Ba2O6TiZr [P4/mmm], +2% uniaxial deformation along [001] by PBEsol (remark: doubtful) => directionally averaged hole effective mass (harmonic mean) 1.266 mₑ
BiGaO4 [P3121], (0001) biaxial strain, ε = -1.5% by r²SCAN (remark: doubtful) => directionally averaged hole effective mass (harmonic mean) 2.477 mₑ
LaPb2TaO6 [C2/m] by PBE => directionally averaged hole effective mass (harmonic mean) 0.838 mₑ
LiSiNO [Pca21] by r²SCAN+D3(BJ)-ATM => directionally averaged hole effective mass (harmonic mean) 2.103 mₑ
HfO8Si2Ti [I-4m2], (001) biaxial strain, ε = +1.2% by PBEsol => directionally averaged hole effective mass (harmonic mean) 2.216 mₑ
ordered In0.5Al0.5P [P3m1], +1% uniaxial deformation along [1-100] by PBEsol => directionally averaged hole effective mass (harmonic mean) 0.269 mₑ, energy relative to the unstrained structure 0.669 meV/atom, uniaxial stress σ (positive in tension) 1.023 GPa
Ba2O6PbTi [Fm-3m] by LAK => directionally averaged hole effective mass (harmonic mean) 1.229 mₑ
HfO8SiZr2 [Amm2] by r²SCAN (remark: doubtful) => directionally averaged hole effective mass (harmonic mean) 2.193 mₑ
NaLi2CuTiSe4 [P-42m] by LDA (remark: doubtful) => directionally averaged hole effective mass (harmonic mean) 1.461 mₑ
BiBr4Li [C2/m] by PBE (remark: doubtful) => directionally averaged hole effective mass (harmonic mean) 1.149 mₑ
C2HfSi [P63mc] by PBEsol => directionally averaged hole effective mass (harmonic mean) 0.385 mₑ, shear modulus (VRH average) 56.28 GPa, Hill Young's modulus E_H 152.4 GPa, stiffness matrix element C11 291.5 GPa, stiffness matrix element C12 102.0 GPa
KLi6BiO6 [R-3m], +1.5% uniaxial strain along [1-100], other dimensions held by PBE+D4 => directionally averaged hole effective mass (harmonic mean) 1.806 mₑ, energy relative to the unstrained structure 1.036 meV/atom, uniaxial stress σ (positive in tension) 2.007 GPa
Al2Ga3InP6 [P3m1], same cell size and shape as InGa3Al2As6 by PBE => directionally averaged hole effective mass (harmonic mean) 0.200 mₑ
silicon(IV) oxide [Pna21], [001] axis strained by +3.6%, remaining dimensions unchanged by PBE+D3(BJ) => directionally averaged hole effective mass (harmonic mean) 2.801 mₑ, energy relative to the unstrained structure 3.344 meV/atom, uniaxial stress σ (positive in tension) 2.386 GPa
Na2O2Pt [Immm], (001) biaxial strain, ε = +2.4% by LDA (remark: doubtful) => directionally averaged hole effective mass (harmonic mean) 2.328 mₑ
NbO10TaV2 [Pm] by PBE (remark: doubtful) => directionally averaged hole effective mass (harmonic mean) 3.840 mₑ
Bi4BrO4P [C2/m] by PBE+D3 (remark: doubtful: the gap is so narrow that the bands may be inverted) => directionally averaged hole effective mass (harmonic mean) 0.344 mₑ
GeN4OSeSi3 [P1], (100) biaxial strain, ε = +0.75% by PBE+D3(BJ) (remark: doubtful) => directionally averaged hole effective mass (harmonic mean) 3.068 mₑ
HfO9Pb3Ti2 [Cmmm] by PBEsol (remark: doubtful) => directionally averaged hole effective mass (harmonic mean) 0.454 mₑ
Ge2SbScTe5 [P3m1] by r²SCAN => directionally averaged hole effective mass (harmonic mean) 0.082 mₑ
KLaO6Zr2 [I-42m], (001) biaxial strain, ε = +2.4% by r²SCAN => directionally averaged hole effective mass (harmonic mean) 1.397 mₑ, energy relative to the unstrained structure 13.56 meV/atom, direction-averaged in-plane stress σ_ip (positive for tension) 6.553 GPa
O9Te2V2 [Fdd2], (001) in-plane biaxial strain of +3%, no out-of-plane cell relaxation by PBEsol (remark: doubtful) => directionally averaged hole effective mass (harmonic mean) 2.744 mₑ
Zn2TiSnO6 [C2/m] by PBE (remark: doubtful) => directionally averaged hole effective mass (harmonic mean) 1.030 mₑ
GeMgO4Sn2 [Cm] by MS2 (remark: doubtful) => directionally averaged hole effective mass (harmonic mean) 2.433 mₑ
F2H4N2Sn [C2/m], [001], [010] shear strain component = +0.75% by LDA (remark: doubtful) => directionally averaged hole effective mass (harmonic mean) 0.964 mₑ
Hf3ZrO8 [P-4m2], +0.8% biaxial strain in the (100) plane by BLYP (remark: doubtful) => directionally averaged hole effective mass (harmonic mean) 1.216 mₑ
AlGa2In2P5 [R3m], (0001) biaxial strain, ε = -1.2% by PBEsol => directionally averaged hole effective mass (harmonic mean) 0.249 mₑ, energy relative to the unstrained structure 3.421 meV/atom, direction-averaged in-plane stress σ_ip (positive for tension) -2.019 GPa
O8Pb3Ta2 [C2] by PBEsol => directionally averaged hole effective mass (harmonic mean) 1.257 mₑ
KNa2SbBr6 [P4/m] by PBE+D3(BJ) => directionally averaged hole effective mass (harmonic mean) 0.472 mₑ
CuPt-ordered GaP0.5As0.5 by PBEsol => directionally averaged hole effective mass (harmonic mean) 0.115 mₑ
HfSi3C4 [P3m1], at 10 GPa by GFN1-xTB (tight binding) (remark: doubtful) => directionally averaged hole effective mass (harmonic mean) 3.596 mₑ
GeO8Ti3 [P312], -1.5% uniaxial deformation along [0001] by LDA (remark: doubtful) => directionally averaged hole effective mass (harmonic mean) 1.686 mₑ